First-principles data

## fluorinated monoclinic HfO2(-111), with 18.3 F per nm², reaction Hf* + TMEDA(g) → Hf(TMEDA)* (TMEDA = tetramethylethylenediamine) at a top Hf atom (originally bonded to 6 F; already out on the surface, 6.3 Å from its lattice site), in a rebuilt form of the surface, 1.31 nm² cell
r²SCAN+rVV10 results
remark: not checked against measurements; the surface has many rebuilt forms, and lower ones may exist; the surface is metastable, as it has a lower form
reaction energy of the ligand's uptake: -2.93 eV

## wurtzite ZnO, zinc-site tin neighboring zinc-site copper, charge +2, spin 1/2, about C1 symmetry, nucleus: O with 1 Cu at 1.89 Å and 3 Zn at 1.95 to 2.01 Å, 1.89 Å from the atom with the most spin
r²SCAN on HSE06 geometries results
remark: in a test radical the isotropic part was over 25% off the all-electron value
isotropic ¹⁷O hyperfine coupling a: -22.7 MHz
axial ¹⁷O hyperfine coupling b (A∥ = a + 2b): -15.3 MHz

## A-type La₂O₃, lanthanum-site carbon, net spin 1 μB at charge -4 and 0 μB at charge -5
DFT-HSE06 results
remark: the same atoms are lower as another defect; an unsure charge correction; such energies were too low in their lab check
vertical photoionization energy (electron release from charge -5): 1.92 eV

## monoclinic HfO₂ (P2₁/c), hafnium-site silicon neighboring hafnium-site scandium, in its lowest form at each charge
DFT-r2SCAN results
remark: the supercell may bias an open shell's anisotropy; not checked against measurements
lowest principal value of the elastic dipole (positive if it expands the crystal) (charge -2, Fermi level at the valence band top): -1.2 eV
middle principal value of the elastic dipole (positive if it expands the crystal) (charge -2, Fermi level at the valence band top): 5.3 eV
highest principal value of the elastic dipole (positive if it expands the crystal) (charge -2, Fermi level at the valence band top): 12.8 eV

## one Ne atom on free-standing monolayer 1H-WS2 with a vacancy of one W and three of its S neighbours (cut from the upper face), in its physisorption well on the way out below
r²SCAN+rVV10 results
remark: the defect has reconstructed, with an atom moved to another site
net spin moment: 0.00 μB

## β-Si₃N₄(0001) (6.0 NH₂/nm², 6.0 NH/nm²), N atom (in a molecule with no bond to the surface; bonded to 2 C and Ti; accepting an H bond from N; one of 4 alike) of intact adsorbed Ti(NMe2)4, coverage 0.67 per nm²
PBEsol ΔSCF on r²SCAN+rVV10 geometries results
remark: not checked against measurements
core-level N 1s binding-energy shift (relative to N bonded to 2 C and Ti in gaseous Ti(NMe2)4): -0.68 eV

## initially bare Mo(211), after adsorbing 1.0 Br per nm², reaction HBr(g) → Br(surface) + 1/2 H2(g), 0.97 nm² cell
rev-vdW-DF2//r²SCAN+rVV10 results
remark: r2SCAN+rVV10 missed its lab check; r2SCAN+rVV10's magnetism here may be an artefact
mean reaction energy (from zero up to this coverage): -2.56 eV

## Ir (Fm3̄m), (7 7 1̄)-oriented surface, unreconstructed, vicinal to (110)
LDA on rescaled PBEsol geometries results
remark: not checked against measurements
surface energy: 3.43 J/m2

## initially bare Ag(100), after adsorbing 12.0 F per nm², 1.33 nm² cell
r²SCAN+rVV10 results
remark: a rebuilt layer, which a real surface needn't reach; from a provisional projection
mean ICOHP of the intact back bonds to Ag before the modification (surface Ag bonded to 1 F of the added atoms): -0.59 eV
mean ICOHP of the intact back bonds to Ag after the modification (surface Ag bonded to 1 F of the added atoms): -0.59 eV

## N_O near the a-SiO₂/a-InGaZnO₄ interface, 2.5 Å into the amorphous InGaZnO4 from interface 1, at a site bonded to 1 Ga + 1 In + 1 Zn
HISS results
remark: one site in one model; includes a wider rearrangement of the stack; not converged with the cell's size; an unsure charge correction; its depth differs with its charge; the same calculation in HSE06 missed its lab check
transition level above valence band of amorphous InGaZnO4 (+5/+2): 2.12 eV

## wurtzite GaN (P63mc), Sn on Ga's site next to interstitial H, charge +1, spin 1/2, about Cs symmetry, nucleus: Ga with 4 N at 1.93 to 1.96 Å, 3.23 Å from the atom with the most spin, mean of 2 alike
DD-PBE0 on HSE06 geometries results
remark: this charge is never the stable one; the isotropic part lacks core polarization
isotropic ⁶⁹Ga hyperfine coupling a: -11.8 MHz
axial ⁶⁹Ga hyperfine coupling b (A∥ = a + 2b): -0.42 MHz

## amorphous Ga₂O₃, O atom (bonded to 3 Ga; 3.68 Å from the defect) at interstitial H (charge -1; as H on metal; nearest metals Ga at 1.5 Å, Ga at 2.6 Å, Ga at 3.4 Å, Ga at 3.4 Å and Ga at 3.5 Å)
DFT-r2SCAN results
remark: not checked against measurements; a learned potential made the glass; usually not the lowest form at this charge; without the cell's charged background, about 0.2 eV higher per unit of positive charge; with the core hole its sign may differ
initial-state O 1s binding-energy shift (relative to its element's mean in the defect-free film): -0.21 eV
initial-state O 1s binding-energy shift (relative to the same atom without the defect): 0.09 eV

## solid Ti(iPr-amd)(C5Me5)(Et), molecular crystal, space group P21/c, 8 formula units per primitive cell
r²SCAN-D4//rev-vdW-DF2 results
remark: the same calculation in rev-vdW-DF2 missed its lab check on differences between like compounds
static sublimation energy (no vibrations): 107.6 kJ/mol
sublimation enthalpy at 298 K (estimated as the static energy minus 2RT): 102.7 kJ/mol
D4 dispersion part of the static sublimation energy: 75.1 kJ/mol

## the aqueous reaction CH3C(O)OOH + Si(OH)3(SiH2SiH3) → CH3COOH + Si(OH)3(OSiH2SiH3), undissociated molecules at 1 mol/L in pure water, no explicit solvent
PBE0-D3(BJ)/SMD//B3LYP-D4 results
remark: checked against only a few measurements
Gibbs energy of reaction at 25 °C: -509.2 kJ/mol

## a-In–Ga–Zn–O with cation ratio In:Ga:Zn = 1:3:6, Ga atom (bonded to 4 O; 3.94 Å from the defect) at an O vacancy (charge +2; the missing O was bonded to 2 Ga and 1 Zn; nearest metals Ga at 1.6 Å, Ga at 2.0 Å, Zn at 2.4 Å, Ga at 3.3 Å and Zn at 3.3 Å)
LAK on r²SCAN geometries results
remark: such values missed their lab check; a learned potential made the glass; includes a lasting rearrangement of the glass; the sign means little, as η is near 1
quadrupole coupling C_Q of ⁷¹Ga: 14.2 MHz

## V₂AlC (P6₃/mmc), vanadium-site manganese
DFT-r2SCAN results
remark: not checked against measurements
solution energy (against bulk Mn and bulk V): 0.98 eV

## VN(001)/P4mm-KNbO₃(001)/VN(001) capacitor under short-circuit boundary conditions, 16 cation planes thick, ending in NbO2 below and KO above, rock-salt VN strained to fit the film, started as one domain, polarized toward the top interface, polarity named as it started, planes counted from the interface that the polarization points away from
r²SCAN+rVV10 results
remark: not checked against measurements; the film split into two opposed domains, so its polarization and field are only means
density of states at the Fermi level in cation plane 13: 0.57 per eV per cation
density of states at the Fermi level in cation plane 14: 0.0048 per eV per cation
density of states at the Fermi level in cation plane 15: 0.34 per eV per cation
density of states at the Fermi level in cation plane 16: 0.021 per eV per cation

## nitrided SiO2 on the polar faces of 4H-SiC, C atom (bonded to 4 Si at 1.81 to 1.98 Å; 2.8 Å from the defect's centre; 1.3 Å into the 4H-SiC from the interface at the Si face (0001) of 4H-SiC) at interstitial H (charge +1; 1.5 Å into the amorphous SiO2 from the interface at the Si face (0001) of 4H-SiC) in a stack
HSE06 ΔSCF results
remark: atoms' shifts narrowly missed their lab check; one small model of the interface; includes a wider rearrangement of the stack; atoms move off their sites
core-level C 1s binding-energy shift (relative to the same atom without the defect): 2.43 eV

## BN (F4̄3m), nitrogen-site oxygen neighboring boron-site carbon, charge 0, C3v symmetry, atom: the defect's C, with 3 N as neighbours
HSE06 at r²SCAN's lattice results
single-atom (Einstein) wavenumber (stiffest axis, with all other atoms held, 96-site cell, one k-point): 1065 cm-1

## rhombohedral LaAlO3 (R-3c), Hf on Al's site next to N on O's site, charge +2, atom: O with 1 N at 1.55 Å, 1 Al at 1.87 Å and 4 La at 2.47 to 3.22 Å, 1.5 Å from the defect
DFT-r2SCAN results
Bader charge of O (ground state): -1.03 e
change in the Bader charge of O (from the perfect crystal): 0.52 e

## bare p(2×2) buckled-dimer (100) surface of silicon modified by adding 13.5 chlorine atoms per square nanometer, recoil ejection of SiCl3 from the surface, kick along the outward normal to the group SiCl3 as a whole, which has 1 Si-Si bond to the surface and whose Si lies 1.88 Å below the highest atom, 1.18 nm² cell at 0 K
PBEsol on r²SCAN geometries results
remark: the same calculation in r2SCAN missed its lab check on differences between elements' cohesive energies
frozen-atom removal energy (to take neutral SiCl3 far away with every atom frozen): 2.75 eV

## CH₃OH* → CH₃O* + H* step on the (001) face of Al/Cu-terminated η2-CuAl, indexed with b < c < a
optB88-vdW//rev-vdW-DF2 results
remark: the same calculation in rev-vdW-DF2 missed its lab check
activation barrier from the adsorbed reactant: 0.36 eV
energy of the transition state relative to the gas-phase reactant: -0.66 eV

## gas-phase dissociative ionization e⁻ + ScH(iPr)2 → Sc(iPr)2⁺ (rearranged) + H + 2 e⁻
PBE0-D3(BJ)//ωB97X-D3(BJ) results
remark: not checked against measurements
thermochemical threshold energy at 0 K: 7.87 eV

## amorphous SiO2 with 4.1 OH per nm², reaction O-H* + O-B(NMe2)2* → (O)2B(NMe2)* + HNMe2 (later ligand exchange; following O-H* + B(NMe2)3 → O-B(NMe2)2* + HNMe2; the grafted B is bonded to one O of the surface), 1.45 nm² cell
RPBE//r²SCAN+rVV10 results
remark: r2SCAN+rVV10 missed its lab check on barriers; one patch of a glass that a learned potential made
activation barrier: 0.73 eV
reverse barrier (from the adsorbed products): 0.83 eV

## N₂ adsorbate on D0₂₃-type ZrAl₃(110), Al termination
detailed balance with unit sticking on rev-vdW-DF2 results
remark: this method missed its lab check on binding energies
log10 of the desorption rate constant in s⁻¹ (200 °C): 8.9
log10 of the desorption rate constant in s⁻¹ (300 °C): 10.3
log10 of the desorption rate constant in s⁻¹ (400 °C): 11.2

## near-interface N vacancy complexed with 2 H atoms at Al₂O₃/GaN(0001), 1.5 Å into the GaN from interface 1, the Ga face, (0001), of GaN against Al2O3
DFT-r2SCAN results
remark: one site in one model; a metastable level in HSE06; the passivant doesn't stay bonded at the defect; the defect moves or rebonds away from this site; includes a wider rearrangement of the stack; its depth differs with its charge; the same calculation in HSE06 missed its lab check
transition level above valence band of GaN (+3/+2): 2.05 eV

## Ge₄SeS₃ (P1̄), interstitial molybdenum, an ordered alloy
DFT-HSE06 results
remark: a lower state may be missing; less sure for a partly filled d or f shell; this method missed its lab check
transition level above valence band (+2/0): 0.87 eV
transition level below conduction band (+2/0): 0.77 eV
transition level above valence band (0/-2): 1.23 eV
transition level below conduction band (0/-2): 0.41 eV

## the aqueous cleavage of the Ge-Ge bond of Ge(OH)F2-GeH3 (a cluster model of germanium) by HF, 3 further explicit waters, etchant at 1 mol/L, associative path
ωB97M-V/SMD//B3LYP-D4 results
remark: this method missed its lab check; ωB97M-V's barriers for Ge and SiGe are far above those from measured etch rates
gas-phase electronic part of the Gibbs energy barrier at 25 °C: 124.4 kJ/mol
continuum solvation part of the Gibbs energy barrier at 25 °C: 20.7 kJ/mol
zero-point part of the Gibbs energy barrier at 25 °C: 0.0 kJ/mol
thermal enthalpy part of the Gibbs energy barrier at 25 °C: -0.7 kJ/mol
entropic (-TΔS) part of the Gibbs energy barrier at 25 °C: 54.8 kJ/mol

## amorphous ternary oxide containing indium and zinc in a mole ratio of 1 to 3, hydroxyl's O at interstitial H (charge +1)
r²SCAN with half a core hole results
remark: such values missed their lab check; a learned potential made the glass; some sites include a lasting rearrangement of the glass
onset of the O K-edge absorption (where the cross-section reaches 0.25 Mb, with 1 eV broadening, calibrated to ZnO's measured peak, mean over the 8 sites where it's bonded to 1 In and 2 Zn): 533.47 eV
onset of the O K-edge absorption (where the cross-section reaches 0.25 Mb, with 1 eV broadening, calibrated to ZnO's measured peak, mean over the 12 sites where it's bonded to 3 Zn): 533.71 eV
centroid of the O K-edge absorption (over 528 to 548 eV, with 1 eV broadening, calibrated to ZnO's measured peak, mean over 31 sites): 540.05 eV
centroid of the O K-edge absorption (over 528 to 548 eV, with 1 eV broadening, calibrated to ZnO's measured peak, lowest of 31 sites): 539.35 eV
centroid of the O K-edge absorption (over 528 to 548 eV, with 1 eV broadening, calibrated to ZnO's measured peak, highest of 31 sites): 540.67 eV
scatter (1σ) of the centroid of the O K-edge absorption (over 31 sites): 0.26 eV

## Re (P6₃/mmc), interstitial oxygen, under 1 bar of O2, if no compound forms
r²SCAN+rVV10 on rescaled r²SCAN geometries results
remark: the same calculation in r2SCAN missed its lab check on heats of solution
log10 of the solubility in O atoms per host atom (100 °C): -4.9
log10 of the solubility in O atoms per host atom (400 °C): -4.9
log10 of the solubility in O atoms per host atom (800 °C): -4.8

## a-InGaZnO₄ at a low density of 4.75 g/cm³, H atom (neighbours In at 1.76 Å (which has 3 O), In at 2.37 Å (4 O); nearest O at 2.40 and 2.79 Å) at an O vacancy holding one H (charge 0; as H on metal; the missing O was bonded to 3 In; nearest metals In at 2.2 Å, In at 2.3 Å, In at 2.4 Å, Zn at 3.2 Å and In at 3.7 Å)
LAK on r²SCAN geometries results
remark: not checked against measurements; a learned potential made the glass; it may ionize in a larger cell; this form is never the stable one in HSE06
isotropic ¹H hyperfine coupling: 15.8 MHz
principal ¹H hyperfine value (smallest in size): 13.8 MHz
principal ¹H hyperfine value (middle in size): 15.0 MHz
principal ¹H hyperfine value (largest in size): 18.7 MHz

## amorphous ternary oxide containing gallium and zinc in a mole ratio of 1 to 1, Ga atom (bonded to 4 O; 3.74 Å from the defect) at an O vacancy holding two H (charge 0; as two H on metals; the missing O was bonded to 1 Ga and 2 Zn; nearest metals Ga at 1.8 Å, Zn at 2.0 Å, Zn at 2.1 Å, Zn at 2.8 Å and Zn at 3.7 Å)
DFT-r2SCAN results
remark: such values missed their lab check; a learned potential made the glass
quadrupole coupling C_Q of ⁷¹Ga: 13.7 MHz
field-gradient asymmetry η: 0.69